α-BeO, averaged over directions
functional: r²SCAN + Boltzmann transport (3- and 4-phonon and isotope scattering)
remark: not checked against measurements
300 K lattice thermal conductivity with phonon MFPs boundary-limited to 20 nm: 55.0 W/m·K
300 K lattice thermal conductivity with phonon MFPs boundary-limited to 100 nm: 155 W/m·K
300 K lattice thermal conductivity with phonon MFPs boundary-limited to 1000 nm: 292 W/m·K

gaseous TaOBr2, name: dibromooxotantalum
functional: ωB97M-V without VV10//ωB97X-D3(BJ)
remark: not checked against measurements
orientationally averaged static electronic polarizability: 12.6 Å3